We ran PBEsol on Sc₃In₂N₅ in R3̄m (-2% uniaxial strain parallel to [0001]) and found that its unit-cell parameter a is 3.236 Å, its c-axis length is 38.40 Å, its crystal density is 6.219 g/cm^3, its mean nearest-neighbour distance is 2.254 Å, its smallest first-neighbour distance of indium is 2.296 Å and its maximum first-shell In–neighbour separation r_max is 2.298 Å.
We ran PBEsol on In3ScO6 in R3 (-0.75% biaxial strain in the (0001) plane) and found that its unit-cell parameter a is 5.423 Å, its c-axis length is 14.62 Å, its crystal density is 6.494 g/cm^3, its mean nearest-neighbour distance is 2.097 Å, its smallest first-neighbour distance of oxygen is 2.061 Å and its maximum first-shell O–neighbour separation r_max is 2.268 Å.
We ran r2SCAN on an isolated sheet of WMo₃S₈ (uniaxially strained by +4.5% along a shortest lattice vector) and found that its unit-cell parameter a is 3.327 Å, its lattice constant b is 10.90 Å, its mean nearest-neighbour distance is 2.392 Å, its thickness between the outermost atoms is 3.077 Å, its smallest first-neighbour distance of tungsten is 2.387 Å and its maximum first-shell W–neighbour separation r_max is 2.434 Å.
When WMoGeSi₃ in Cm (+1% (001) biaxial strain) is calculated with PBEsol, the unit-cell parameter a is 8.621 Å, the lattice constant b is 3.258 Å, the c-axis length is 6.436 Å, the crystal density is 8.678 g/cm^3, the mean nearest-neighbour distance is 2.609 Å and the smallest first-neighbour distance of molybdenum is 2.612 Å.
We ran PBE on MoCr₂Si₆ in C222 and found that its unit-cell parameter a is 4.505 Å, its lattice constant b is 7.755 Å, its c-axis length is 6.442 Å, its crystal density is 5.437 g/cm^3 and its mean nearest-neighbour distance is 2.482 Å.
When Y₃AlO₆ in R3 (-0.8% (0001) biaxial strain) is calculated with PBEsol, the unit-cell parameter a is 5.476 Å, the c-axis length is 14.29 Å, the crystal density is 5.230 g/cm^3, the mean nearest-neighbour distance is 2.023 Å, the smallest first-neighbour distance of oxygen is 1.930 Å and the maximum first-shell O–neighbour separation r_max is 2.363 Å.
When an isolated sheet of GeBiSbTe₄ is calculated with PBE, the unit-cell parameter a is 4.297 Å, the lattice constant b is 7.455 Å, the mean nearest-neighbour distance is 2.995 Å, the thickness between the outermost atoms is 11.28 Å, the smallest first-neighbour distance of germanium is 2.840 Å and the maximum first-shell Ge–neighbour separation r_max is 2.852 Å.
Measurements on unstrained CuInTe2 (I-42d) find a density of 6.02 g/cm³ (298 K). When copper indium telluride in C2/m (+0.5% (100) biaxial strain) is calculated with PBE, the unit-cell parameter a is 7.120 Å, the lattice constant b is 4.170 Å, the c-axis length is 7.239 Å, the crystal density is 7.099 g/cm^3, the mean nearest-neighbour distance is 2.845 Å and the smallest first-neighbour distance of indium is 3.071 Å.
We ran PBE+U on TlInCr₄O₉ in C2/m and found that its unit-cell parameter a is 15.85 Å, its lattice constant b is 3.842 Å, its c-axis length is 12.02 Å and its lattice angle β of the conventional cell is 100.0 °.
We ran PBE+D3(BJ) on SbVSe4 in P-6m2 (no spin) and found that its unit-cell parameter a is 3.465 Å, its c-axis length is 12.64 Å, its crystal density is 6.175 g/cm^3 and its mean nearest-neighbour distance is 2.645 Å.
When AuInCr₄S₈ in F4̄3m (ferromagnetically ordered) is calculated with PBEsol, the unit-cell parameter a is 10.08 Å, the crystal density is 5.033 g/cm^3 and the mean nearest-neighbour distance is 2.381 Å.
We ran r2SCAN on GaAl₂BAs₄ in Cm (+2.4% uniaxial strain parallel to [100]) and found that its unit-cell parameter a is 14.64 Å, its lattice constant b is 3.827 Å, its c-axis length is 6.717 Å, its crystal density is 4.347 g/cm^3, its mean nearest-neighbour distance is 2.293 Å and its smallest first-neighbour distance of arsenic is 2.172 Å.
We ran PBE on Fe₂PtPdNi₈ in P2/m (+2% (001) biaxial strain) and found that its unit-cell parameter a is 5.252 Å, its lattice constant b is 3.676 Å, its c-axis length is 8.005 Å, its crystal density is 10.02 g/cm^3, its mean nearest-neighbour distance is 2.510 Å and its smallest first-neighbour distance of nickel is 2.486 Å.
As measured, HfSiO4 (phase not stated) has a density of 6.97 g/cm³. When HfSiO4 in F-43m is calculated with PBEsol, the unit-cell parameter a is 8.200 Å, the crystal density is 3.259 g/cm^3, the mean nearest-neighbour distance is 1.677 Å, the smallest first-neighbour distance of oxygen is 1.628 Å and the maximum first-shell O–neighbour separation r_max is 1.628 Å.
Experiment gives ZrN (Fm-3m) a = 4.567 Å (NaCl type) and a density of 7.09 g/cm³ (fcc). When rock-salt ZrN in Fm-3m is calculated with PBEsol, the unit-cell parameter a is 4.544 Å, the crystal density is 7.450 g/cm^3, the mean nearest-neighbour distance is 2.272 Å, the smallest first-neighbour distance of zirconium is 2.272 Å and the maximum first-shell Zr–neighbour separation r_max is 2.272 Å.
Experimentally, unstrained MnO (Fm-3m) has a density of 5.4 g/cm³ (298 K). Experimentally, unstrained MnO (NaCl type, rhombohedrally distorted, R-3m) has a = 4.45 Å. When manganese(II) oxide in R3̄m (-1% (0001) biaxial strain) is calculated with PBEsol, the unit-cell parameter a is 3.114 Å, the c-axis length is 7.370 Å, the crystal density is 5.709 g/cm^3, the mean nearest-neighbour distance is 2.178 Å, the smallest first-neighbour distance of oxygen is 2.178 Å and the maximum first-shell O–neighbour separation r_max is 2.178 Å.